DFT results

According to HSE06 on r²SCAN geometries, an O atom (bonded to 1 In and 3 Ga at 1.88 to 2.21 Å) in amorphous In-Ga mixed oxide with a molar In-to-Ga ratio of 1:5 (pristine structure from quench run 6) (remark: such values missed their lab check; a learned potential made the glass) has a quadrupole coupling C_Q of ¹⁷O of -2.38 MHz.
According to r²SCAN + one-dimensional multiphonon theory with HSE06 coupling, the C–F complex (C_i–F_i) in diamond cubic Si (space group Fd-3m) (spin-polarized, total moment 1 μB at charge state 0 and 0 μB at charge state -1) (remark: other routes probably dominate; such values missed their lab check badly, and real capture can be far faster) has a direct multiphonon capture cross-section at 300 K (electron capture at charge 0) of 9.8e-16 cm².